Simulation summary

compound & case & functional & O height above the topmost atoms of the clean surface [Å] & shortest O–Si distance [Å] & partial charge on O from Bader analysis [e] \\
\hline
O adsorbed on Ni/Si-terminated NiSi(111) & axes b < a < c, 1.3 O atoms/nm², most stable site & rev-vdW-DF2 & 0.81 & 1.70 & -1.56 \\